Calculated properties

Calculations on a substitutional Au impurity at the Te site in α-tellurium dioxide (P41212) (chemical potentials referenced to the elemental phases) with HSE06 (remark: an unsure finite-size correction; not checked against measurements) yield a formation energy (charge -5, Fermi level at VBM) of 17.55 eV.
Calculations on Na on Ga's site in Ga3AlP4 (P-43m) (an ordered alloy, in the growth that favours it most, with chemical potentials relative to the elements of -0.71 eV for Na and -0.74 eV for Ga) with r2SCAN with HSE06 band edges + a polaron self-interaction correction (remark: not checked against measurements) yield a formation energy (charge -1, Fermi level at VBM) of 3.85 eV.